1. gaseous IrH(Me-amd)(NH2)(CO), Me-amd: N,N'-dimethylacetamidinate: ωB97X-D3(BJ) dipole moment 3.61 D